Within MACE-MPA-0 (machine-learned potential), MoPt4 [I4/mmm] is found to have a c44 of 80.58 GPa and an isotropic Poisson ratio (VRH) of 0.364.
Within SevenNet-l3i5 (machine-learned potential), Ba₂SrFe₂PbO₉ [P3̄m1] is found to have a c44 of 54.91 GPa, a highest Γ-point phonon frequency of the simulation cell of 533.8 1/cm, an isotropic Poisson ratio (VRH) of 0.289, an isotropic aggregate VP of 5.410 km/s, a shear sound speed (polycrystalline) of 2.947 km/s and a Debye characteristic temperature from elastic data of 407.6 K.
LiRhS₂ [P3̄m1] was studied in HSE12s, where its c44 equals 30.62 GPa, its isotropic Poisson ratio (VRH) equals 0.269, its isotropic aggregate VP equals 5.430 km/s, its shear sound speed (polycrystalline) equals 3.054 km/s and its Debye characteristic temperature from elastic data equals 405.7 K.
Within EAM (force field), Ni₅Au₄ [I4/mmm] is found to have a c44 of 56.00 GPa, a highest Γ-point phonon frequency of the simulation cell of 211.4 1/cm, an isotropic Poisson ratio (VRH) of 0.381, an isotropic aggregate VP of 3.558 km/s, a shear sound speed (polycrystalline) of 1.559 km/s and a Debye characteristic temperature from elastic data of 218.8 K.
MgScZnIn [F4̄3m] was studied in GGA-PBEsol, where its c44 equals 51.53 GPa, its isotropic Poisson ratio (VRH) equals 0.277, its isotropic aggregate VP equals 4.573 km/s, its shear sound speed (polycrystalline) equals 2.538 km/s and its Debye characteristic temperature from elastic data equals 312.9 K.
CoPtCu₂ [I4̄m2] was studied in EAM (force field), where its c44 equals 90.70 GPa, its isotropic Poisson ratio (VRH) equals 0.357, its isotropic aggregate VP equals 4.268 km/s, its shear sound speed (polycrystalline) equals 2.014 km/s and its Debye characteristic temperature from elastic data equals 295.9 K.
Ti₂CrIr [P4/mmm] was studied in MACE-MPA-0 (machine-learned potential), where its c44 equals 68.65 GPa and its isotropic Poisson ratio (VRH) equals 0.322.
Within PET-MAD-S 1.6 (machine-learned potential), Hf2Au3Cu [P4mm] is found to have a c44 of 44.92 GPa and an isotropic Poisson ratio (VRH) of 0.402.
Ta2Nb2CN3 [P-3m1] was studied in SevenNet-0 (machine-learned potential), where its c44 equals 80.63 GPa and its isotropic Poisson ratio (VRH) equals 0.358.
Within PET-OMAD-S (machine-learned potential), In6NP4As [R3] is found to have a c44 of 25.13 GPa, an isotropic Poisson ratio (VRH) of 0.306, a HV (empirical estimate) of 4.561 GPa, an isotropic aggregate VP of 4.540 km/s, a shear sound speed (polycrystalline) of 2.401 km/s and a Debye characteristic temperature from elastic data of 277.7 K.
Within PET-OMat-S (machine-learned potential), Mo₄Co₃ [P6/mmm] is found to have a c44 of 99.25 GPa and an isotropic Poisson ratio (VRH) of 0.273.
Within PET-MAD-S 1.6 (machine-learned potential), Zn₂SnSe₄ [P4̄2m] is found to have a c44 of 35.86 GPa, an isotropic Poisson ratio (VRH) of 0.255, an isotropic aggregate VP of 3.778 km/s, a shear sound speed (polycrystalline) of 2.167 km/s and a Debye characteristic temperature from elastic data of 243.1 K.
Co₄PtAl₅ [P4/mmm] was studied in PET-OMat-S (machine-learned potential), where its c44 equals 114.6 GPa, its isotropic Poisson ratio (VRH) equals 0.282, its isotropic aggregate VP equals 6.227 km/s, its shear sound speed (polycrystalline) equals 3.433 km/s and its Debye characteristic temperature from elastic data equals 494.4 K.
W₈Mo [I4/mmm] was studied in EAM (force field), where its c44 equals 154.2 GPa, its isotropic Poisson ratio (VRH) equals 0.282, its isotropic aggregate VP equals 5.269 km/s, its shear sound speed (polycrystalline) equals 2.904 km/s and its Debye characteristic temperature from elastic data equals 383.4 K.
Within GGA-PBEsol, W2Mo5 [I4/mmm] is found to have a c44 of 119.3 GPa, an isotropic Poisson ratio (VRH) of 0.301, an isotropic aggregate VP of 6.016 km/s, a shear sound speed (polycrystalline) of 3.213 km/s and a Debye characteristic temperature from elastic data of 429.1 K.
Within PET-OMat-S (machine-learned potential), Mo₂V₃Co [R3̄m] is found to have a c44 of 42.83 GPa, a highest Γ-point phonon frequency of the simulation cell of 403.2 1/cm, an isotropic Poisson ratio (VRH) of 0.376, an isotropic aggregate VP of 5.859 km/s, a shear sound speed (polycrystalline) of 2.612 km/s and a Debye characteristic temperature from elastic data of 366.3 K.
Within GGA-PBEsol, Pb2SnSSe2 [P-3m1] is found to have a c44 of 49.77 GPa, an isotropic Poisson ratio (VRH) of 0.263, an isotropic aggregate VP of 3.624 km/s, a shear sound speed (polycrystalline) of 2.056 km/s and a Debye characteristic temperature from elastic data of 227.5 K.
Hf₂AlGe₄ [P4̄m2] was studied in PET-OMat-S (machine-learned potential), where its c44 equals 57.29 GPa and its isotropic Poisson ratio (VRH) equals 0.278.
Within EAM (force field), Co₃PdNi₂ [P3m1] is found to have a c44 of 57.48 GPa, an isotropic Poisson ratio (VRH) of 0.337, an isotropic aggregate VP of 5.261 km/s, a shear sound speed (polycrystalline) of 2.609 km/s and a Debye characteristic temperature from elastic data of 382.5 K.
MgZrNi₂Bi₂ [I4̄2d] was studied in PET-OMat-S (machine-learned potential), where its c44 equals 47.71 GPa, its isotropic Poisson ratio (VRH) equals 0.260, its isotropic aggregate VP equals 4.215 km/s, its shear sound speed (polycrystalline) equals 2.402 km/s and its Debye characteristic temperature from elastic data equals 290.8 K.
Within PET-MAD-S 1.6 (machine-learned potential), Ag4Zn5Al [P4/mmm] is found to have a c44 of 19.37 GPa, an isotropic Poisson ratio (VRH) of 0.397, an isotropic aggregate VP of 3.688 km/s, a shear sound speed (polycrystalline) of 1.522 km/s and a Debye characteristic temperature from elastic data of 205.6 K.
Zr₂TaSe₆ [R3̄] was studied in rVV10, where its c44 equals 13.07 GPa and its isotropic Poisson ratio (VRH) equals 0.238.
Within PET-MAD-S 1.6 (machine-learned potential), Ta₂NbAl₂ [P4/mbm] is found to have a c44 of 136.6 GPa, an isotropic Poisson ratio (VRH) of 0.223, an isotropic aggregate VP of 5.588 km/s, a shear sound speed (polycrystalline) of 3.336 km/s and a Debye characteristic temperature from elastic data of 428.4 K.
Within MACE-MPA-0 (machine-learned potential), Cs₂IrCl₄I₂ [I4/mmm] (remark: doubtful: it relaxed to a cell whose proportions differ from the given one's by over 8%) is found to have a c44 of 4.91 GPa, a highest Γ-point phonon frequency of the simulation cell of 287.2 1/cm, an isotropic Poisson ratio (VRH) of 0.281, an isotropic aggregate VP of 1.920 km/s, a shear sound speed (polycrystalline) of 1.060 km/s and a Debye characteristic temperature from elastic data of 105.2 K.
Within PET-MAD-S 1.6 (machine-learned potential), TiRhZn [P-3m1] is found to have a c44 of 24.85 GPa, an isotropic Poisson ratio (VRH) of 0.386, an isotropic aggregate VP of 5.021 km/s, a shear sound speed (polycrystalline) of 2.165 km/s and a Debye characteristic temperature from elastic data of 298.7 K.
Within PET-OMAD-S (machine-learned potential), Ti₂V₂AlN₃ [P6₃/mmc] is found to have a c44 of 152.1 GPa and an isotropic Poisson ratio (VRH) of 0.243.
Within PET-OMAD-S (machine-learned potential), TiRhAs [P6̄2m] is found to have a c44 of 76.80 GPa, an isotropic Poisson ratio (VRH) of 0.335, an isotropic aggregate VP of 5.679 km/s, a shear sound speed (polycrystalline) of 2.829 km/s and a Debye characteristic temperature from elastic data of 385.0 K.
Within GGA-PBEsol, Cd₄HgSeTe₄ [Cm] (remark: doubtful: it relaxed to a cell whose proportions differ from the given one's by over 8%) is found to have a c44 of 12.07 GPa, an isotropic Poisson ratio (VRH) of 0.355, an isotropic aggregate VP of 3.126 km/s, a shear sound speed (polycrystalline) of 1.480 km/s and a Debye characteristic temperature from elastic data of 154.6 K.
Within GGA-PBEsol, Ga₄NPAs₂ [I4̄2m] is found to have a c44 of 67.04 GPa, an isotropic Poisson ratio (VRH) of 0.256, a HV (empirical estimate) of 7.966 GPa, an isotropic aggregate VP of 5.525 km/s, a shear sound speed (polycrystalline) of 3.164 km/s and a Debye characteristic temperature from elastic data of 394.6 K.
RbScF₂Cl₂ [P4/mmm] was studied in GGA-PBEsol, where its c44 equals 13.85 GPa, its isotropic Poisson ratio (VRH) equals 0.277, its isotropic aggregate VP equals 5.113 km/s, its shear sound speed (polycrystalline) equals 2.842 km/s and its Debye characteristic temperature from elastic data equals 332.2 K.
Within PET-OMAD-S (machine-learned potential), Sc₂N [I4₁/amd] is found to have a c44 of 60.25 GPa, an isotropic Poisson ratio (VRH) of 0.246, an isotropic aggregate VP of 7.319 km/s, a shear sound speed (polycrystalline) of 4.246 km/s and a Debye characteristic temperature from elastic data of 560.8 K.
Within MACE-MPA-0 (machine-learned potential), Mo₂Ni [I4/mcm] is found to have a c44 of 82.15 GPa, an isotropic Poisson ratio (VRH) of 0.432, an isotropic aggregate VP of 5.447 km/s, a shear sound speed (polycrystalline) of 1.883 km/s and a Debye characteristic temperature from elastic data of 265.2 K.